Relaxed structures from a DFT study of Al(CH3)2Cl adsorbed on Al/Ni-terminated NiAl(110) precovered with 7.5 CH3 per nm²

They can include metastable forms and reference structures, such as a clean host or a free molecule. Learned potentials proposed many of the starting structures, and made any amorphous part.

A slab (Al32C7H21Ni32), relaxed in rev-vdW-DF2 with the first 32 atoms held:
92
Lattice="9.9787 0 0 -3.3262 9.408 0 0 0 22.5" pbc="T T F"
Ni 0 0 6
Al 2.495 0 6
Ni 4.989 0 6
Al 7.484 0 6
Al -0.832 2.352 6
Ni 1.663 2.352 6
Al 4.158 2.352 6
Ni 6.652 2.352 6
Ni -1.663 4.704 6
Al 0.832 4.704 6
Ni 3.326 4.704 6
Al 5.821 4.704 6
Al -2.495 7.056 6
Ni 0 7.056 6
Al 2.495 7.056 6
Ni 4.989 7.056 6
Al 0.832 1.176 8.037
Ni 3.326 1.176 8.037
Al 5.821 1.176 8.037
Ni 8.316 1.176 8.037
Ni 0 3.528 8.037
Al 2.495 3.528 8.037
Ni 4.989 3.528 8.037
Al 7.484 3.528 8.037
Al -0.832 5.88 8.037
Ni 1.663 5.88 8.037
Al 4.158 5.88 8.037
Ni 6.653 5.88 8.037
Ni -1.663 8.232 8.037
Al 0.832 8.232 8.037
Ni 3.326 8.232 8.037
Al 5.821 8.232 8.037
Al 2.513 0.002 9.979
Al -0.813 2.322 9.98
Ni 6.676 2.34 10.01
Al 5.825 4.686 9.979
Al 2.529 7.048 9.98
Ni 1.682 9.39 10.01
Al 4.17 2.344 10.071
Ni 1.697 2.368 10.109
Ni -1.63 4.701 10.117
Al 0.845 4.695 10.136
Ni 3.322 4.666 10.109
Al -2.465 7.035 10.15
Ni 0.014 7.025 10.117
Ni 5.04 7.065 10.121
Al 4.185 9.389 10.074
Ni 6.661 9.357 10.121
Al 0.809 1.194 12.026
Ni 3.309 1.157 11.971
Ni 8.303 1.218 11.977
Ni -0.118 3.417 11.958
Al 7.437 3.496 12.019
Ni 5.001 3.551 11.971
Ni 6.542 5.741 11.966
Al 4.133 5.896 12.025
Ni 1.729 6.028 11.958
Ni 3.282 8.23 11.977
Al 0.846 8.287 12.019
Ni -1.569 8.382 11.966
Al 5.835 1.166 12.054
Al 2.488 3.533 12.337
Al -0.816 5.869 12.297
Al 5.871 8.197 12.336
C -0.346 1.995 13.67
C 6.315 4.287 13.689
C 2.993 6.717 13.671
C -0.274 9.082 13.689
H 3.125 0.726 14.037
H 8.661 1.581 14.02
H -0.293 3.043 14.03
H 5.347 3.868 14.038
H 2.023 6.316 14.03
H 3.058 7.771 14.02
H 6.376 5.33 14.06
H -1.237 8.677 14.06
H 0.422 1.452 14.258
H 7.088 3.732 14.259
C -0.844 5.889 14.344
H 3.761 6.175 14.258
H 0.507 8.538 14.259
C 2.442 3.565 14.384
C 5.881 8.189 14.386
H -1.686 6.485 14.726
H 2.352 2.547 14.796
H 3.371 3.989 14.796
H 1.602 4.159 14.778
H -0.94 4.875 14.762
H 0.08 6.318 14.762
H 5.79 7.173 14.801
H 6.807 8.618 14.801
H 5.038 8.782 14.775

A slab (Al32C7H21Ni32), relaxed in rev-vdW-DF2 with the first 32 atoms held:
92
Lattice="9.9787 0 0 -3.3262 9.408 0 0 0 22.5" pbc="T T F"
Ni 0 0 6
Al 2.495 0 6
Ni 4.989 0 6
Al 7.484 0 6
Al -0.832 2.352 6
Ni 1.663 2.352 6
Al 4.158 2.352 6
Ni 6.652 2.352 6
Ni -1.663 4.704 6
Al 0.832 4.704 6
Ni 3.326 4.704 6
Al 5.821 4.704 6
Al -2.495 7.056 6
Ni 0 7.056 6
Al 2.495 7.056 6
Ni 4.989 7.056 6
Al 0.832 1.176 8.037
Ni 3.326 1.176 8.037
Al 5.821 1.176 8.037
Ni 8.316 1.176 8.037
Ni 0 3.528 8.037
Al 2.495 3.528 8.037
Ni 4.989 3.528 8.037
Al 7.484 3.528 8.037
Al -0.832 5.88 8.037
Ni 1.663 5.88 8.037
Al 4.158 5.88 8.037
Ni 6.653 5.88 8.037
Ni -1.663 8.232 8.037
Al 0.832 8.232 8.037
Ni 3.326 8.232 8.037
Al 5.821 8.232 8.037
Al 2.476 0.016 9.983
Ni 4.988 0.003 10.011
Al 7.467 0.027 9.982
Al 0.804 4.709 9.99
Al 2.496 7.05 10.012
Ni -0.014 7.059 10.015
Ni 4.99 7.117 10.013
Al 7.467 7.083 10.042
Al 4.12 2.353 10.056
Ni 6.642 2.413 10.139
Ni 3.268 4.663 10.058
Al 5.795 4.727 10.098
Ni 0.008 0.068 10.182
Ni 1.615 2.333 10.229
Al 9.115 2.38 10.2
Ni 8.243 4.701 10.153
Ni -1.576 8.298 11.946
Ni 3.285 1.034 11.959
Ni 8.157 0.963 12.01
Al 5.751 1.181 12.023
Ni 4.941 3.517 12.018
Ni 0.14 3.743 12.011
Al -0.861 5.936 12.034
Ni 1.662 5.902 11.951
Al 4.123 5.923 11.963
Al 0.885 8.193 11.995
Ni 3.324 8.227 11.952
Ni 6.644 5.989 12.06
Al 5.865 8.177 12.087
Al 2.562 3.498 12.191
Al 7.484 3.528 12.338
Al 0.687 1.264 12.383
C 6.88 0.292 13.684
C 0.342 5.155 13.69
C -0.236 8.98 13.665
C 6.191 6.869 13.945
C 3.679 3.571 13.961
H 4.801 3.59 13.987
H 1.305 5.612 14.01
H -1.2 8.557 14.022
H 3.477 8.638 14.008
H 3.133 0.608 14.058
H 7.818 0.696 14.116
H 0.333 4.121 14.096
H 6.064 0.815 14.227
H 0.549 8.422 14.219
H -0.443 5.696 14.262
H 5.843 7.884 14.253
C 0.537 1.33 14.421
C 7.426 3.564 14.381
H 5.457 6.195 14.415
H 3.364 4.481 14.498
H 7.156 6.76 14.459
H 3.408 2.694 14.569
H -0.39 1.838 14.719
H 7.082 4.547 14.734
H 6.732 2.812 14.785
H 8.408 3.375 14.838
H 0.517 0.326 14.875
H 1.372 1.883 14.883

A slab (Al32C7H21Ni32), relaxed in rev-vdW-DF2 with the first 32 atoms held:
92
Lattice="9.9787 0 0 -3.3262 9.408 0 0 0 22.5" pbc="T T F"
Ni 0 0 6
Al 2.495 0 6
Ni 4.989 0 6
Al 7.484 0 6
Al -0.832 2.352 6
Ni 1.663 2.352 6
Al 4.158 2.352 6
Ni 6.652 2.352 6
Ni -1.663 4.704 6
Al 0.832 4.704 6
Ni 3.326 4.704 6
Al 5.821 4.704 6
Al -2.495 7.056 6
Ni 0 7.056 6
Al 2.495 7.056 6
Ni 4.989 7.056 6
Al 0.832 1.176 8.037
Ni 3.326 1.176 8.037
Al 5.821 1.176 8.037
Ni 8.316 1.176 8.037
Ni 0 3.528 8.037
Al 2.495 3.528 8.037
Ni 4.989 3.528 8.037
Al 7.484 3.528 8.037
Al -0.832 5.88 8.037
Ni 1.663 5.88 8.037
Al 4.158 5.88 8.037
Ni 6.653 5.88 8.037
Ni -1.663 8.232 8.037
Al 0.832 8.232 8.037
Ni 3.326 8.232 8.037
Al 5.821 8.232 8.037
Al 7.452 0.007 9.988
Al -0.829 2.35 10.02
Ni 1.662 2.406 10.024
Al 4.144 2.385 10.04
Ni 6.646 2.354 10.022
Al 0.814 4.732 9.987
Al 5.804 4.716 9.983
Ni 8.311 4.709 10.021
Al 7.448 7.058 10.04
Ni 6.601 9.39 10.024
Al 2.464 0.022 10.12
Ni 4.913 0.003 10.157
Ni 3.333 4.775 10.186
Ni 4.925 7.027 10.187
Ni -0.028 7.128 10.157
Al 2.452 7.087 10.2
Ni 5.083 3.605 11.949
Al 0.798 1.2 11.987
Al 5.796 1.237 12.035
Ni 8.325 1.182 11.963
Ni -0.002 3.518 11.961
Al 7.537 3.49 12.006
Ni 1.507 5.679 12.015
Ni 6.61 5.766 11.95
Al -0.898 5.883 12.033
Ni 3.466 8.445 12.016
Ni 3.331 1.31 12.058
Al 2.534 3.485 12.091
Ni -1.786 8.182 12.058
Al 5.877 8.21 12.094
Al 0.807 8.249 12.323
Al 4.023 5.975 12.39
C 6.962 0.441 13.706
C 6.426 4.278 13.672
C 0.238 5.04 13.703
C 2.914 2.194 13.943
C -2.742 8.271 13.946
H 7.928 0.875 14.046
H 5.463 3.871 14.043
H 0.16 3.984 14.04
H 6.481 5.321 14.046
H 1.188 5.445 14.113
H 3.583 8.817 14.111
H 7.213 3.725 14.226
H 6.179 1.002 14.26
H 2.501 3.184 14.252
H -0.56 5.581 14.255
H 6.17 8.369 14.259
H 2.227 1.477 14.421
C 3.916 6.045 14.431
C 0.747 8.287 14.359
H -2.26 9.14 14.422
H 3.886 2.145 14.454
H -2.4 7.358 14.454
H -0.17 7.809 14.73
H 0.741 9.323 14.725
H 3.045 6.631 14.753
H 1.602 7.775 14.822
H 3.814 5.043 14.881
H 4.807 6.514 14.881

A slab (Al32C7H21Ni32), relaxed in rev-vdW-DF2 with the first 32 atoms held:
92
Lattice="9.9787 0 0 -3.3262 9.408 0 0 0 22.5" pbc="T T F"
Ni 0 0 6
Al 2.495 0 6
Ni 4.989 0 6
Al 7.484 0 6
Al -0.832 2.352 6
Ni 1.663 2.352 6
Al 4.158 2.352 6
Ni 6.652 2.352 6
Ni -1.663 4.704 6
Al 0.832 4.704 6
Ni 3.326 4.704 6
Al 5.821 4.704 6
Al -2.495 7.056 6
Ni 0 7.056 6
Al 2.495 7.056 6
Ni 4.989 7.056 6
Al 0.832 1.176 8.037
Ni 3.326 1.176 8.037
Al 5.821 1.176 8.037
Ni 8.316 1.176 8.037
Ni 0 3.528 8.037
Al 2.495 3.528 8.037
Ni 4.989 3.528 8.037
Al 7.484 3.528 8.037
Al -0.832 5.88 8.037
Ni 1.663 5.88 8.037
Al 4.158 5.88 8.037
Ni 6.653 5.88 8.037
Ni -1.663 8.232 8.037
Al 0.832 8.232 8.037
Ni 3.326 8.232 8.037
Al 5.821 8.232 8.037
Ni 4.969 0.019 10.01
Al 4.123 2.36 9.98
Al 0.827 4.723 9.979
Ni -0.024 7.069 10.01
Al 7.465 7.087 9.98
Al 4.139 9.406 9.979
Al 2.467 0.019 10.075
Ni -0.009 0.051 10.121
Ni 1.612 2.343 10.121
Ni 6.638 2.383 10.117
Ni 3.33 4.742 10.109
Al 5.807 4.713 10.137
Ni 8.282 4.708 10.116
Ni 4.955 7.04 10.109
Al 2.482 7.065 10.071
Al 9.117 2.373 10.15
Ni 8.22 1.026 11.966
Al 5.806 1.121 12.018
Ni 3.37 1.179 11.978
Ni 4.923 3.38 11.958
Al 2.519 3.513 12.025
Ni 0.11 3.668 11.966
Al -0.785 5.912 12.018
Ni 1.65 5.857 11.972
Ni 6.77 5.992 11.958
Ni -1.651 8.19 11.978
Al 5.843 8.214 12.025
Ni 3.344 8.251 11.972
Al 0.817 8.242 12.054
Al 0.781 1.212 12.336
Al 7.468 3.539 12.296
Al 4.164 5.875 12.336
C 6.924 0.324 13.688
C 3.657 2.691 13.67
C 0.337 5.123 13.689
C 6.998 7.415 13.67
H 3.591 1.637 14.018
H 4.627 3.09 14.032
H 1.304 5.543 14.037
H 6.945 6.368 14.032
H -2.008 7.829 14.018
H 3.525 8.68 14.035
H 7.886 0.73 14.061
H 0.277 4.08 14.06
H 6.141 0.866 14.259
H 2.889 3.233 14.258
C 7.496 3.518 14.343
H -0.437 5.678 14.26
H 6.232 7.96 14.258
C 0.77 1.22 14.386
C 4.212 5.842 14.384
H 8.345 2.929 14.725
H 1.609 0.622 14.775
H -0.159 0.797 14.802
H 0.868 2.236 14.801
H 6.577 3.079 14.761
H 7.582 4.532 14.763
H 5.051 5.245 14.775
H 3.283 5.419 14.797
H 4.306 6.858 14.797

A slab (Al33C9ClH27Ni32), relaxed in rev-vdW-DF2 with the first 32 atoms held:
102
Lattice="9.9787 0 0 -3.3262 9.408 0 0 0 25" pbc="T T F"
Ni 0 0 6
Al 2.495 0 6
Ni 4.989 0 6
Al 7.484 0 6
Al -0.832 2.352 6
Ni 1.663 2.352 6
Al 4.158 2.352 6
Ni 6.652 2.352 6
Ni -1.663 4.704 6
Al 0.832 4.704 6
Ni 3.326 4.704 6
Al 5.821 4.704 6
Al -2.495 7.056 6
Ni 0 7.056 6
Al 2.495 7.056 6
Ni 4.989 7.056 6
Al 0.832 1.176 8.037
Ni 3.326 1.176 8.037
Al 5.821 1.176 8.037
Ni 8.316 1.176 8.037
Ni 0 3.528 8.037
Al 2.495 3.528 8.037
Ni 4.989 3.528 8.037
Al 7.484 3.528 8.037
Al -0.832 5.88 8.037
Ni 1.663 5.88 8.037
Al 4.158 5.88 8.037
Ni 6.653 5.88 8.037
Ni -1.663 8.232 8.037
Al 0.832 8.232 8.037
Ni 3.326 8.232 8.037
Al 5.821 8.232 8.037
Al 4.157 2.325 10.021
Al 9.153 2.333 9.984
Al 5.82 4.697 10.007
Al 2.528 7.047 9.974
Al -0.814 9.405 9.975
Ni 1.683 9.387 10.014
Al 7.499 0 10.074
Ni 1.697 2.373 10.098
Ni 6.688 2.381 10.073
Ni 3.293 4.683 10.072
Ni 0.019 7.019 10.118
Al -2.454 7.056 10.07
Ni 5.009 7.09 10.075
Ni 6.653 9.364 10.094
Al 0.824 4.694 10.154
Ni 8.32 4.672 10.178
Ni 4.929 3.494 11.875
Ni 6.619 5.871 11.875
Ni -1.6 8.348 11.939
Al 0.814 1.183 11.996
Ni 3.301 1.159 11.955
Ni 8.3 1.228 11.965
Ni -0.15 3.394 11.967
Al 4.199 5.852 12.042
Ni 1.761 6.046 11.956
Ni 3.273 8.212 11.965
Al 0.832 8.289 12.025
Al 5.829 1.161 12.069
Al 2.465 3.545 12.324
Al 7.343 3.569 12.338
Al -0.807 5.866 12.312
Al 5.839 8.22 12.322
C -0.31 1.928 13.649
C 3.001 6.744 13.643
C -0.309 9.114 13.651
H 3.071 0.758 14.005
H 8.713 1.468 13.988
H -0.272 2.962 14.049
H 2.049 6.329 14.032
H 3.064 7.789 14.017
H -1.271 8.691 14.009
H 0.472 1.381 14.217
H 3.791 6.203 14.207
H 0.473 8.602 14.249
H 5.881 3.175 14.418
C 2.471 3.575 14.363
C 6.871 3.655 14.369
C -0.742 5.921 14.354
C 5.921 8.089 14.363
H 3.432 3.98 14.716
H 0.104 6.514 14.73
H 5.936 7.037 14.69
H 2.377 2.565 14.791
H 7.693 3.07 14.818
H 1.665 4.196 14.785
H 6.842 4.677 14.761
H -0.645 4.913 14.783
H -1.663 6.371 14.759
H 5.045 8.577 14.819
H 6.823 8.565 14.777
Cl 5.872 0.652 15.604
Al 6.548 2.531 16.538
H 9.023 1.745 16.651
H 4.171 3.518 16.839
C 8.369 2.393 17.255
H -1.125 3.381 17.334
C 5.139 3.615 17.351
H 5.411 4.683 17.362
H 8.345 1.966 18.271
H 4.985 3.314 18.4

A slab (Al33C9ClH27Ni32), relaxed in rev-vdW-DF2 with the first 32 atoms held:
102
Lattice="9.9787 0 0 -3.3262 9.408 0 0 0 25" pbc="T T F"
Ni 0 0 6
Al 2.495 0 6
Ni 4.989 0 6
Al 7.484 0 6
Al -0.832 2.352 6
Ni 1.663 2.352 6
Al 4.158 2.352 6
Ni 6.652 2.352 6
Ni -1.663 4.704 6
Al 0.832 4.704 6
Ni 3.326 4.704 6
Al 5.821 4.704 6
Al -2.495 7.056 6
Ni 0 7.056 6
Al 2.495 7.056 6
Ni 4.989 7.056 6
Al 0.832 1.176 8.037
Ni 3.326 1.176 8.037
Al 5.821 1.176 8.037
Ni 8.316 1.176 8.037
Ni 0 3.528 8.037
Al 2.495 3.528 8.037
Ni 4.989 3.528 8.037
Al 7.484 3.528 8.037
Al -0.832 5.88 8.037
Ni 1.663 5.88 8.037
Al 4.158 5.88 8.037
Ni 6.653 5.88 8.037
Ni -1.663 8.232 8.037
Al 0.832 8.232 8.037
Ni 3.326 8.232 8.037
Al 5.821 8.232 8.037
Al 9.137 2.355 9.94
Al 2.508 0.009 9.968
Al 4.161 2.334 10.031
Ni 1.669 2.396 10.039
Ni -1.653 4.7 10.045
Al 0.835 4.713 9.998
Al 4.145 9.391 10.04
Ni 6.624 2.313 10.053
Ni 3.37 4.701 10.077
Al 5.82 4.721 10.058
Al 2.526 7.043 10.146
Al -2.479 7.062 10.077
Ni 6.615 9.371 10.079
Ni 0.056 7.081 10.184
Ni 1.638 9.378 10.162
Ni 5.025 7.074 10.259
Al 0.868 1.188 11.941
Ni 8.43 1.236 11.858
Ni -0.052 3.446 11.883
Ni -1.552 8.37 11.904
Ni 3.33 1.151 11.955
Ni 4.977 3.465 12.025
Al 7.423 3.501 12.017
Ni 1.594 5.666 12
Ni 6.682 5.834 12.007
Ni 3.412 8.316 12.027
Al 2.545 3.508 12.102
Al -0.872 5.879 12.088
Al 5.801 1.199 12.185
Al 4.185 5.859 12.279
Al 0.913 8.087 12.373
Al 5.894 8.25 12.413
C 8.721 2.631 13.536
C 2.004 0.443 13.559
H 8.664 1.558 13.81
C 1.539 4.632 13.793
C -1.968 5.889 13.841
C 6.398 0.222 13.887
H 2.988 0.85 13.89
H -0.343 2.982 14.039
H 6.908 5.774 13.981
H 3.371 8.553 13.953
H -1.385 8.835 13.986
H 1.261 1.03 14.135
H 7.886 3.087 14.108
H 2.131 3.79 14.214
H 0.532 4.501 14.197
H 1.981 5.503 14.29
H 7.192 0.764 14.404
H -1.529 5.062 14.416
H -1.724 6.82 14.358
C 0.853 7.729 14.398
C 6.01 8.508 14.445
H 5.489 0.28 14.5
Al 4.916 3.406 14.543
H 0.175 6.906 14.648
Cl 4.374 5.721 14.708
H 9.504 0.143 14.751
H 1.847 7.439 14.764
H 6.815 7.917 14.897
H 5.082 8.183 14.927
H 0.53 8.601 14.989
H 2.501 2.325 15.412
C 3.539 2.521 15.705
H 7.268 4.088 15.749
C 6.439 3.377 15.846
H 6.858 2.371 16.009
H 3.96 1.561 16.056
H 3.496 3.178 16.593
H 5.917 3.647 16.783

A slab (Al33C9ClH27Ni32), relaxed in rev-vdW-DF2 with the first 32 atoms held:
102
Lattice="9.9787 0 0 -3.3262 9.408 0 0 0 25" pbc="T T F"
Ni 0 0 6
Al 2.495 0 6
Ni 4.989 0 6
Al 7.484 0 6
Al -0.832 2.352 6
Ni 1.663 2.352 6
Al 4.158 2.352 6
Ni 6.652 2.352 6
Ni -1.663 4.704 6
Al 0.832 4.704 6
Ni 3.326 4.704 6
Al 5.821 4.704 6
Al -2.495 7.056 6
Ni 0 7.056 6
Al 2.495 7.056 6
Ni 4.989 7.056 6
Al 0.832 1.176 8.037
Ni 3.326 1.176 8.037
Al 5.821 1.176 8.037
Ni 8.316 1.176 8.037
Ni 0 3.528 8.037
Al 2.495 3.528 8.037
Ni 4.989 3.528 8.037
Al 7.484 3.528 8.037
Al -0.832 5.88 8.037
Ni 1.663 5.88 8.037
Al 4.158 5.88 8.037
Ni 6.653 5.88 8.037
Ni -1.663 8.232 8.037
Al 0.832 8.232 8.037
Ni 3.326 8.232 8.037
Al 5.821 8.232 8.037
Al -0.796 2.344 9.979
Ni -1.644 4.687 10.013
Al 5.84 4.705 9.983
Ni 0.027 7.047 10.008
Al 2.516 7.024 9.98
Al -0.828 9.39 9.979
Al 4.187 2.329 10.142
Ni 6.666 2.319 10.118
Ni 1.716 2.364 10.118
Al 0.86 4.686 10.074
Ni 3.334 4.656 10.119
Al -2.483 7.047 10.072
Ni 5.024 7.069 10.114
Ni 1.697 9.401 10.115
Al 4.171 9.396 10.14
Ni 6.648 9.367 10.109
Ni 3.218 1.042 11.962
Al 0.811 1.191 12.021
Ni 8.386 1.329 11.958
Ni -0.042 3.528 11.976
Al 7.497 3.579 12.017
Ni 5.079 3.658 11.957
Al -0.81 5.873 12.046
Ni 1.655 5.924 11.979
Al 4.142 5.889 12.033
Ni 6.645 5.856 11.976
Ni 3.206 8.111 11.959
Al 0.784 8.202 12.022
Ni -1.652 8.256 11.972
Al 5.838 1.159 12.291
Al 2.544 3.494 12.34
Al 5.815 8.235 12.335
C -0.32 2.02 13.652
C 2.971 6.694 13.672
C -0.352 8.995 13.677
C 6.463 4.384 13.754
H 3.041 0.629 14.049
H 8.694 1.631 14.037
H -0.247 3.072 14.01
H 6.561 5.458 14.03
H 2 6.28 14.026
H 3.028 7.739 14.04
H -1.327 8.585 14.018
H 5.505 3.989 14.137
H 0.45 1.482 14.243
C 5.787 1.181 14.331
H 7.278 3.816 14.257
H 3.739 6.145 14.256
H 0.404 8.43 14.262
C 2.566 3.487 14.389
C 5.738 8.296 14.378
H 5.638 0.171 14.746
H 4.963 1.809 14.704
H 6.718 1.566 14.772
H 2.478 2.471 14.807
H 3.496 3.916 14.793
H 1.728 4.08 14.789
H 5.649 7.282 14.796
H 6.656 8.735 14.8
H 4.888 8.886 14.753
H -0.857 5.89 15.085
H -1.794 7.155 15.925
C -1.356 6.152 16.036
Al 7.3 4.798 16.535
H 4.99 5.945 16.695
H -0.565 6.208 16.802
Cl 8.159 2.861 16.869
H 4.834 4.178 16.911
C 5.462 5.054 17.137
H 5.439 5.187 18.232

A slab (Al33C9ClH27Ni32), relaxed in rev-vdW-DF2 with the first 32 atoms held:
102
Lattice="9.9787 0 0 -3.3262 9.408 0 0 0 25" pbc="T T F"
Ni 0 0 6
Al 2.495 0 6
Ni 4.989 0 6
Al 7.484 0 6
Al -0.832 2.352 6
Ni 1.663 2.352 6
Al 4.158 2.352 6
Ni 6.652 2.352 6
Ni -1.663 4.704 6
Al 0.832 4.704 6
Ni 3.326 4.704 6
Al 5.821 4.704 6
Al -2.495 7.056 6
Ni 0 7.056 6
Al 2.495 7.056 6
Ni 4.989 7.056 6
Al 0.832 1.176 8.037
Ni 3.326 1.176 8.037
Al 5.821 1.176 8.037
Ni 8.316 1.176 8.037
Ni 0 3.528 8.037
Al 2.495 3.528 8.037
Ni 4.989 3.528 8.037
Al 7.484 3.528 8.037
Al -0.832 5.88 8.037
Ni 1.663 5.88 8.037
Al 4.158 5.88 8.037
Ni 6.653 5.88 8.037
Ni -1.663 8.232 8.037
Al 0.832 8.232 8.037
Ni 3.326 8.232 8.037
Al 5.821 8.232 8.037
Ni 4.997 0.004 10.028
Al 7.489 0 9.957
Al 5.791 4.691 10.025
Ni 0.036 7.046 10.011
Al 2.485 7.029 10.027
Al -2.493 7.075 9.989
Ni 4.934 7.053 9.999
Al 2.505 0.025 10.054
Al -0.818 2.371 10.11
Al 4.137 2.351 10.078
Ni 6.668 2.371 10.073
Ni 3.309 4.65 10.14
Al 0.839 4.685 10.095
Ni 8.281 4.739 10.112
Ni 0.058 0.065 10.169
Ni 1.661 2.34 10.37
Ni 8.22 1.008 11.919
Ni 6.616 5.896 11.874
Ni -1.644 8.182 11.927
Ni 3.317 8.249 11.889
Al 5.788 1.205 12.048
Al 5.835 8.143 11.967
Ni 3.367 1.115 12.05
Ni 5.042 3.546 12.055
Ni -0.03 3.612 12.067
Ni 1.705 5.947 12.094
Al 4.149 5.903 12.094
Al -0.77 5.974 12.085
Al 0.847 8.25 12.093
Al 7.47 3.553 12.168
Al 2.501 3.56 12.376
Al 0.792 1.12 12.459
C 7.035 0.296 13.591
C 5.727 6.654 13.67
C -1.24 7.35 13.787
C 3.904 0.481 13.934
C 8.601 3.564 13.893
H 3.61 8.629 13.867
H 8.029 0.615 13.964
C 5.55 3.437 14.03
H -0.273 3.61 14.035
H 4.814 6.221 14.127
H 5.733 7.672 14.119
H 6.563 6.133 14.157
H -1.361 6.312 14.157
H -2.099 7.878 14.216
H 1.173 9.001 14.242
H 6.312 0.798 14.254
H -0.348 7.693 14.315
H 2.929 0.357 14.409
H 4.399 1.331 14.421
H 6.171 2.62 14.419
H 8.284 2.67 14.443
H 5.994 4.352 14.436
H 8.207 4.435 14.437
C 0.452 0.844 14.46
H 4.563 3.333 14.491
Al 1.842 5.831 14.653
H 6.517 9.345 14.675
Cl 2.271 3.495 14.762
H -0.083 1.685 14.916
H 1.386 0.745 15.03
H 3.768 7.564 15.538
H -0.591 5.32 15.802
C 3.304 6.603 15.803
C 0.359 5.829 15.995
H 4.118 5.887 16.005
H 0.137 6.849 16.35
H 0.836 5.299 16.84
H 2.793 6.765 16.767

A slab (Al33C9ClH27Ni32), relaxed in rev-vdW-DF2 with the first 32 atoms held:
102
Lattice="9.9787 0 0 -3.3262 9.408 0 0 0 25" pbc="T T F"
Ni 0 0 6
Al 2.495 0 6
Ni 4.989 0 6
Al 7.484 0 6
Al -0.832 2.352 6
Ni 1.663 2.352 6
Al 4.158 2.352 6
Ni 6.652 2.352 6
Ni -1.663 4.704 6
Al 0.832 4.704 6
Ni 3.326 4.704 6
Al 5.821 4.704 6
Al -2.495 7.056 6
Ni 0 7.056 6
Al 2.495 7.056 6
Ni 4.989 7.056 6
Al 0.832 1.176 8.037
Ni 3.326 1.176 8.037
Al 5.821 1.176 8.037
Ni 8.316 1.176 8.037
Ni 0 3.528 8.037
Al 2.495 3.528 8.037
Ni 4.989 3.528 8.037
Al 7.484 3.528 8.037
Al -0.832 5.88 8.037
Ni 1.663 5.88 8.037
Al 4.158 5.88 8.037
Ni 6.653 5.88 8.037
Ni -1.663 8.232 8.037
Al 0.832 8.232 8.037
Ni 3.326 8.232 8.037
Al 5.821 8.232 8.037
Al 2.513 0.001 9.98
Al -0.815 2.321 9.98
Ni 6.675 2.341 10.012
Al 5.827 4.686 9.981
Al 2.53 7.051 9.981
Ni 1.682 9.392 10.013
Al 4.17 2.345 10.067
Ni 1.694 2.365 10.1
Ni -1.629 4.7 10.116
Al 0.843 4.696 10.13
Ni 3.326 4.674 10.103
Ni 0.014 7.025 10.116
Ni 5.039 7.062 10.126
Al 4.185 9.388 10.077
Ni 6.66 9.355 10.123
Al -2.466 7.034 10.155
Al 0.808 1.194 12.025
Ni 3.31 1.167 11.969
Ni 8.303 1.22 11.978
Ni -0.113 3.417 11.954
Ni 4.994 3.548 11.972
Al 7.44 3.497 12.019
Ni 6.537 5.734 11.973
Al 4.131 5.896 12.038
Ni 1.726 6.025 11.954
Ni 3.277 8.231 11.98
Al 0.843 8.287 12.018
Ni -1.566 8.387 11.969
Al 5.833 1.169 12.06
Al 2.476 3.537 12.292
Al -0.816 5.869 12.301
Al 5.871 8.195 12.338
C -0.345 1.992 13.675
C 6.335 4.295 13.679
C 2.99 6.732 13.663
C -0.28 9.071 13.683
H 3.13 0.715 14.026
H 8.658 1.579 14.018
H -0.296 3.037 14.043
H 5.379 3.86 14.037
H 2.015 6.347 14.026
H 3.051 7.793 14.003
H 6.378 5.328 14.076
H -1.242 8.673 14.064
H 0.413 1.438 14.266
H 7.111 3.742 14.25
C -0.832 5.882 14.347
H 3.747 6.211 14.286
H 0.502 8.534 14.259
C 2.427 3.575 14.37
C 5.886 8.191 14.383
H 3.415 3.997 14.612
H 2.327 2.533 14.705
H -1.68 6.466 14.738
H 1.617 4.201 14.767
H -0.916 4.868 14.768
H 0.088 6.323 14.764
H 5.781 7.182 14.809
H 6.816 8.613 14.795
H 5.05 8.795 14.772
H 5.057 1.885 15.585
H 3.891 0.887 16.489
C 4.459 1.832 16.511
Al 3.294 3.4 16.736
Cl 4.398 5.271 16.815
H 5.174 1.76 17.346
H 0.935 2.546 17.319
H 0.989 4.322 17.428
C 1.556 3.401 17.633
H 1.672 3.33 18.727
